Compound & Symmetry & System & Theory & Remark & Surface energy [J/m2] \\
\hline
tetragonal Hf$_5$MoRu$_4$ & P4/mmm, No. 123 & (110) facet, film thickness 4.5 Å & PBEsol & - & 2.32 \\
Rh4NiZn & C2/m & (010) surface, 11.8 Å film & LDA & doubtful: it includes the strain energy of another functional's geometry & 3.20 \\
Mg3ZnIn & C2/m & (100) surface, 10.0 Å film & r²SCAN & - & 0.63 \\
hexagonal Al$_3$AsSb$_2$ & P6$_3$mc, No. 186 & (10-10) facet, film thickness 11.0 Å & PET-MAD-S 1.6 (machine-learned potential) & - & 0.56 \\
orthorhombic H$_2$MnOCl$_2$ & Pnma, No. 62 & (100) facet, film thickness 4.4 Å & PBEsol+SOC & doubtful: it includes the strain energy of another functional's geometry & 0.20 \\
rhombohedral ordered Hf$_{0.5}$Ti$_{0.5}$NiSi & R3m, No. 160 & (11-20) facet, film thickness 7.9 Å & PBEsol & - & 2.55 \\
orthorhombic Ti$_2$NbAl$_3$ & Cmmm, No. 65 & (010) facet, film thickness 11.9 Å & PBEsol & - & 1.79 \\
YSc4 & I4/m & (110) surface, 10.4 Å film & LDA & doubtful: it includes the strain energy of another functional's geometry & 1.37 \\
rhombohedral PtNi$_2$Si$_3$ & R3m, No. 160 & (11-20) facet, film thickness 7.4 Å & r²SCAN & doubtful: the cells may differ in a second way, such as a distortion that only some of them made, so their differences needn't come from the stated change & 1.55 \\
eta-AuSn$_4$ & Ccce, No. 68 & (100) facet, film thickness 6.6 Å & r²SCAN & - & 0.38 \\
monoclinic Li2UBr6(110) surface & C2/m & 11.4 Å film & PET-OMat-S+D3(BJ) (machine-learned potential) & - & 0.14 \\
Hf2Ru6C & Fm-3m & (111) surface, 18.3 Å film & r2SCAN+SOC & - & 2.71 \\
orthorhombic Ba$_2$CdBi$_2$ & Cmc2$_1$, No. 36 & (100) facet, film thickness 7.5 Å & r2SCAN+rVV10 & - & 0.76 \\
orthorhombic LaLu$_2$AlO$_6$ & Pmn2$_1$, No. 31 & (110) facet, film thickness 9.3 Å & r2SCAN+D3(BJ) & - & 0.97 \\
tetragonal LiCdPSe$_4$ & I-4, No. 82 & (100) facet, film thickness 6.2 Å & r²SCAN & - & 0.24 \\
tetragonal Zr$_2$Nb & P4/nmm, No. 129 & (001) facet, film thickness 11.3 Å & optB88-vdW & doubtful: it includes the strain energy of another functional's geometry & 1.58 \\
tetragonal YAgCu & I4mm, No. 107 & (110) facet, film thickness 7.5 Å & OFR2 & doubtful: it includes the strain energy of another functional's geometry & 1.07 \\
tetragonal RuPt$_5$ & P4/mmm, No. 123 & (110) facet, film thickness 7.7 Å & PBEsol & - & 2.41 \\
tetragonal SrPt$_2$GaGe & P4/nmm, No. 129 & (100) facet, film thickness 6.5 Å & PBEsol & - & 0.98 \\
hexagonal Mn$_3$Ge & P6$_3$/mmc, No. 194 & (0001) facet, film thickness 4.1 Å & MACE-MPA-0 (machine-learned potential) & - & 1.49 \\
orthorhombic Fe$_3$Al$_2$ & Fdd2, No. 43 & (100) facet, film thickness 8.6 Å & SevenNet-0 (machine-learned potential) & doubtful: the cells may differ in a second way, such as a distortion that only some of them made, so their differences needn't come from the stated change & 1.77 \\
tetragonal KNa$_2$VSe$_4$ & I-42m, No. 121 & (100) facet, film thickness 7.5 Å & PET-OMAD-S (machine-learned potential) & - & 0.17 \\
monoclinic La$_6$C$_2$N & C2/m, No. 12 & (010) facet, film thickness 5.5 Å & PBEsol & - & 0.96 \\
tetragonal La$_4$Sc & I4/mmm, No. 139 & (101) facet, film thickness 10.7 Å & PET-OMat-S (machine-learned potential) & - & 0.80 \\
rhombohedral KAgF$_6$ & R-3m, No. 166 & (11-20) facet, film thickness 3.8 Å & r²SCAN & - & 0.12 \\
tetragonal FePt$_4$Ni$_3$ & I4/mmm, No. 139 & (100) facet, film thickness 7.6 Å & r²SCAN & - & 2.30 \\
SrPd2InSi & P4/nmm & (100) surface, 8.7 Å film & HSE06 & doubtful: it includes the strain energy of another functional's geometry & 0.91 \\
orthorhombic Y$_3$Ir & Pnma, No. 62 & (010) facet, film thickness 9.2 Å & PBEsol & - & 1.07 \\
BaMg2AgSi & I4mm & (100) surface, 4.5 Å film & PET-OMat-S (machine-learned potential) & - & 0.63 \\
RbScO2 & I-42d & (110) surface, 4.2 Å film & r²SCAN & - & 1.05 \\
orthorhombic Ir$_3$Zn$_2$Ga & Cmmm, No. 65 & (010) facet, film thickness 6.4 Å & LDA & doubtful: it includes the strain energy of another functional's geometry & 2.59 \\
tetragonal MgSc$_4$Al$_5$ & P4/mmm, No. 123 & (110) facet, film thickness 6.7 Å & LDA & doubtful: it includes the strain energy of another functional's geometry & 1.36 \\